gas-phase dissociative ionization e⁻ + GeMe3(iPr) → GeMe3⁺ + iPr + 2 e⁻; B2GP-PLYP-D3(BJ)//ωB97X-D3(BJ) (remark: not checked against measurements); thermodynamic threshold energy at 0 K: 9.40 eV
gas-phase ion-pair dissociation e⁻ + SnCl2 → SnCl⁺ + Cl⁻ + e⁻; CCSD(T)//ωB97X-D3(BJ) (remark: not checked against measurements); thermodynamic threshold energy at 0 K: 7.53 eV
gas-phase dissociative ionization e⁻ + Zn(acac)2 → Zn(acac)⁺ + acac + 2 e⁻, acac: acetylacetonato; r²SCAN-D4//ωB97X-D3(BJ) (remark: not checked against measurements); thermodynamic threshold energy at 0 K: 11.12 eV
the gas-phase dissociative electron attachment e⁻ + InMe2(OH) → InMe(OH)⁻ + CH3; ωB97M-V//ωB97X-D3(BJ) (remark: not checked against measurements); thermodynamic threshold energy at 0 K: 1.02 eV
the gas-phase dissociative electron attachment e⁻ + CH2ClBr → CHClBr + H⁻; CCSD(T)//ωB97X-D3(BJ) (remark: not checked against measurements); thermodynamic threshold energy at 0 K: 3.38 eV
gas-phase dissociative ionization e⁻ + GeMe3I → GeMe2I⁺ + CH3 + 2 e⁻; PBE0-D3(BJ)//ωB97X-D3(BJ) (remark: not checked against measurements); thermodynamic threshold energy at 0 K: 10.01 eV
gas-phase dissociative ionization e⁻ + RhCp(CO)(PH3) → Rh(CO)(PH3) + Cp⁺ + 2 e⁻; B2GP-PLYP-D3(BJ)//ωB97X-D3(BJ) (remark: not checked against measurements); thermodynamic threshold energy at 0 K: 12.11 eV
gas-phase ion-pair dissociation e⁻ + TaCl2Br2 → TaClBr2⁺ + Cl⁻ + e⁻; ωB97M-V//ωB97X-D3(BJ) (remark: not checked against measurements); thermodynamic threshold energy at 0 K: 8.26 eV
SbOBr + Br⁺ + 2e⁻ channel in the electron ionization of gas-phase SbOBr2; ωB97M-V//ωB97X-D3(BJ) (remark: not checked against measurements); thermodynamic threshold energy at 0 K: 12.91 eV
the gas-phase dissociative electron attachment e⁻ + MoClBr → MoCl + Br⁻; PBE0-D3(BJ)//ωB97X-D3(BJ) (remark: not checked against measurements); thermodynamic threshold energy at 0 K: 0.06 eV
gas-phase dissociative electron attachment e⁻ + Mo(PhEt) → Mo⁻ + PhEt, PhEt: ethylbenzene; r²SCAN-D4//ωB97X-D3(BJ) (remark: not checked against measurements); thermodynamic threshold energy at 0 K: 0.41 eV
the gas-phase ion-pair formation e⁻ + Ti(tBu)Cl3 → Ti(tBu)Cl2⁺ + Cl⁻ + e⁻; B2GP-PLYP-D3(BJ)//ωB97X-D3(BJ) (remark: not checked against measurements); thermodynamic threshold energy at 0 K: 7.89 eV
the gas-phase dissociative electron attachment e⁻ + W(C2Me2)(CO)4 → W(CO)4⁻ + MeC≡CMe, C2Me2: 2-butyne; ωB97M-V//ωB97X-D3(BJ) (remark: not checked against measurements); thermodynamic threshold energy at 0 K: 0.70 eV
gas-phase dissociative electron attachment e⁻ + MoO2Cl(OEt) → MoO2Cl + OEt⁻; CCSD(T)//ωB97X-D3(BJ) (remark: not checked against measurements; some of this molecule's thresholds have a large triples correction); thermodynamic threshold energy at 0 K: 2.62 eV
gas-phase dissociative ionization e⁻ + GaCl3(NHMe2) → GaCl2(NHMe2) + Cl⁺ + 2 e⁻; r²SCAN-D4//ωB97X-D3(BJ) (remark: not checked against measurements); thermodynamic threshold energy at 0 K: 17.49 eV
gas-phase electron-impact dissociative ionization Nb(NH2)5 + e⁻ → NH2⁺ + Nb(NH2)4 + 2e⁻; r²SCAN-D4//ωB97X-D3(BJ) (remark: not checked against measurements); thermodynamic threshold energy at 0 K: 13.86 eV
e + PtO → Pt+ + O- + e (ion-pair production, gas phase); r²SCAN-D4//ωB97X-D3(BJ) (remark: not checked against measurements; includes a large, rough spin-orbit shift); thermodynamic threshold energy at 0 K: 12.32 eV
reaction GaH(OH2)(g) + e⁻ → GaH⁻(g) + H2O⁺(g) + e⁻; r²SCAN-D4//ωB97X-D3(BJ) (remark: not checked against measurements); thermodynamic threshold energy at 0 K: 12.36 eV
gas-phase dissociative electron attachment e⁻ + AsMe2(SMe) → AsMe2 + SMe⁻; PBE0-D3(BJ)//ωB97X-D3(BJ) (remark: not checked against measurements); thermodynamic threshold energy at 0 K: 0.90 eV
e + GeOI → O + GeI+ + 2e (dissociative ionization, gas phase); CCSD(T)//ωB97X-D3(BJ) (remark: not checked against measurements); thermodynamic threshold energy at 0 K: 11.39 eV
gas-phase dissociative electron attachment e⁻ + GaMe2(NC4H8) → GaMe(NC4H8) + CH3⁻, ligand: pyrrolidino; B2GP-PLYP-D3(BJ)//ωB97X-D3(BJ) (remark: not checked against measurements); thermodynamic threshold energy at 0 K: 3.28 eV
gas-phase dissociative ionization e⁻ + ReO2Me → Re(O)Me + O⁺ + 2 e⁻; PBE0-D3(BJ)//ωB97X-D3(BJ) (remark: not checked against measurements); thermodynamic threshold energy at 0 K: 20.55 eV
the gas-phase dissociative electron attachment e⁻ + FeH(CO)4 → Fe(CO)4⁻ + H; ωB97M-V//ωB97X-D3(BJ) (remark: not checked against measurements); thermodynamic threshold energy at 0 K: 0.65 eV
gas-phase dissociative electron attachment e⁻ + SiMe2(OH) → SiMe2⁻ + OH; PBE0-D3(BJ)//ωB97X-D3(BJ) (remark: not checked against measurements); thermodynamic threshold energy at 0 K: 3.81 eV
gas-phase dissociative ionization e⁻ + ZnMe(OiPr) → Zn(OiPr)⁺ + CH3 + 2 e⁻; B2GP-PLYP-D3(BJ)//ωB97X-D3(BJ) (remark: not checked against measurements); thermodynamic threshold energy at 0 K: 11.19 eV
gas-phase ion-pair formation e⁻ + SiH2(NMe2)2 → SiH2(NMe2)⁺ + NMe2⁻ + e⁻; CCSD(T)//ωB97X-D3(BJ) (remark: not checked against measurements); thermodynamic threshold energy at 0 K: 9.73 eV
gas-phase dissociative ionization e⁻ + tBuF → CH3CF(CH2)CH3 + H⁺ + 2 e⁻, parent molecule: tert-butyl fluoride; B2GP-PLYP-D3(BJ)//ωB97X-D3(BJ) (remark: this method's mean absolute error is over its lab check's limit); thermodynamic threshold energy at 0 K: 17.88 eV
fragmentation of gas-phase CHF=CF into neutral CHFC and the atomic fluorine anion upon electron capture, parent molecule: 1,2-difluorovinyl radical; CCSD(T)//ωB97X-D3(BJ) (remark: not checked against measurements); thermodynamic threshold energy at 0 K: 0.92 eV
AsF2 + F⁺ + 2e⁻ channel in the electron ionization of gas-phase AsF3; CCSD(T)//ωB97X-D3(BJ) (remark: not checked against measurements); thermodynamic threshold energy at 0 K: 22.36 eV
gas-phase dissociative ionization e⁻ + Ir(CO)(CNMe) → Ir(CO) + CNMe⁺ + 2 e⁻, CNMe: methyl isocyanide; ωB97M-V//ωB97X-D3(BJ) (remark: not checked against measurements); thermodynamic threshold energy at 0 K: 13.70 eV
gas-phase dissociative electron attachment e⁻ + SnCl3(OMe) → SnCl2(OMe)⁻ + Cl; B2GP-PLYP-D3(BJ)//ωB97X-D3(BJ) (remark: not checked against measurements); thermodynamic threshold energy at 0 K: -0.31 eV
gas-phase dissociative ionization e⁻ + ScCl2(NHMe) → ScCl(NHMe)⁺ + Cl + 2 e⁻; PBE0-D3(BJ)//ωB97X-D3(BJ) (remark: not checked against measurements); thermodynamic threshold energy at 0 K: 11.48 eV